Calculated properties

1. Mo1 Ta1 W3 (I4mm, #107): HSE06 hybrid DFT (remark: doubtful: it includes the strain energy of another functional's geometry) formation enthalpy -0.09 eV per atom
2. scheelite-type SrZnF4: vdW-DF2 formation enthalpy -3.43 eV per atom